[DFT (PBEsol)] CoSe (R-3m), on the lattice of MnSe: mean distance to the nearest neighbour = 2.649 Å, mean distance from the Co site to its 6 nearest neighbours = 2.649 Å
[hybrid DFT (HSE06)] BaErP2O8 (P-3m1): computed band gap = 0.4 eV
[DFT (r2SCAN)] Mg2Pb2SnSe5 (I4/mmm), at 2 GPa: lattice constant a = 4.157 Å, lattice constant c = 28.95 Å, density = 6.486 g/cm³, mean distance to the nearest neighbour = 2.760 Å, shortest distance from Sn to its first shell of neighbours = 2.833 Å, longest distance from Sn to its first shell of neighbours = 2.939 Å
[hybrid DFT (HSE06)] Au₂CdSiSe₄ (I4̄2m, #121) (remark: doubtful: it includes the strain energy of another functional's geometry): formation energy = -0.3 eV/atom
[PBEsol+SOC] K₂MnBr₄ (I4/mmm, #139), on the lattice of Rb2MnBr4: magnetic moment = 0.7 μB/atom
[SevenNet-0 (machine-learned potential)] CdMg4O5 (I4/mmm): elastic constant C44 = 77.27 GPa, Poisson's ratio (Hill average) = 0.297, longitudinal speed of sound in a polycrystal = 7.451 km/s, transverse speed of sound in a polycrystal = 4.006 km/s, elastic Debye temperature = 604.6 K
[rev-vdW-DF2] HfZrVTe₆ (R3, #146): volume = 28 Å³/atom
[CAM-B3LYP] Mg₂MoInO₆ (R3, #146): largest spin moment on one atom = 0.888 μB